First-principles data

With r²SCAN, we obtain for a Be atom occupying a Ga lattice site in monoclinic Ga₂O₃ (ground-state configuration in each charge state) (remark: not checked against measurements) an Ω_rel at q = 0 of -7.0 Å3.